Simulation summary

rhombohedral ordered Pd3Te1.5Se0.5 [R3, No. 146]; PBEsol; softest optical mode frequency at q = 0 (negative if unstable) 75.60 cm⁻¹
cubic LiRuIn2 [Fm-3m, No. 225]; r2SCAN (remark: without LO-TO splitting); highest optical phonon frequency at Γ 340 cm⁻¹
hexagonal CoAl2Si [P63/mmc, No. 194]; HSE06; average DOS within approximately ±0.2 eV of the Fermi level 0.211 states/eV per atom
cubic antiperovskite Sr3SiO [Pm-3m]; HSE06; formation energy -1.34 eV atom⁻¹